DFT results

Li (Im-3m) by WC => calculated energy gap 0.00 eV; vs lab value: band gap = 0 eV (bcc, a metal, no gap)
hexagonal vanadium(II) selenide (P63/mmc) by LDA+SOC (remark: not the ground state) => electronic DOS in a window of about ±0.2 eV centered on the Fermi energy 1.237 states/eV per atom, maximum site-projected spin moment 2.052 μB, maximum magnitude of the site-projected orbital moment 0.044 μB
Pb2CdSnSe4 (R3m), -0.8% uniaxial strain along [0001] by DFT (r2SCAN) => calculated energy gap 0.52 eV
rhombohedral ordered Ga0.8Al0.2P0.2As0.8 (R3m), -2.25% isotropic strain within the (0001) plane by TM => calculated lowest direct bandgap 1.130 eV